| Crystal | Symmetry | Case | Theory | Remark | Isotropic ⁹¹Zr HFCC [MHz] |
|---|---|---|---|---|---|
| baddeleyite (ZrO2) | - | Sc–N complex (Sc_Zr–N_O), charge +1, spin 1/2, on the O site with 3 Zr at a mean 2.09 Å, about C1 symmetry, nucleus: Zr with 7 O at 2.04 to 2.29 Å, 3.11 Å from the atom with the most spin | DFT-HSE06 | the isotropic part is numerically unsure by about 3 MHz; the isotropic part lacks core polarization | -18.2 |
| HfZrO4 | Pc | Ta–Ga complex (Ta_Hf–Ga_Hf), polar orthorhombic phase, Hf and Zr in alternate (001) planes, charge +1, spin 1/2, about C1 symmetry, nucleus: Zr with 7 O at 2.01 to 2.35 Å, 2.35 Å from the atom with the most spin | DD-PBE0 on HSE06 geometries | a lower, rearranged state exists; the isotropic part is numerically unsure by about 3 MHz; the isotropic part lacks core polarization | 5.01 |